Ta→Rh substitution (Ta in place of Rh) at the Σ3 (112)[1$\bar{1}$0] symmetric tilt GB in CsCl-structure RhAl, segregation site: most compressed Rh, boundary area per solute atom = 0.87 nm² by DFT (r2SCAN) (remark: not checked against measurements) => segregation energy relative to a substitutional site in bulk RhAl (negative = favorable segregation) -0.09 eV
P_Al at the RhAl(110)/α-quartz SiO$_2$(0001) coincidence interface with O-terminated SiO$_2$, area per solute 1.25 nm², supercell with 10:6 surface cells, rotation angle 0°, in-plane strains in SiO$_2$ of 0.9% and -1.1% by DFT (PBEsol) (remark: not checked against measurements; an idealized interface, with no sites tried inside the SiO2; the partner has distorted) => ΔE$_{seg}$ for the lowest-energy segregation site, bulk RhAl substitutional reference (negative = attractive) -1.60 eV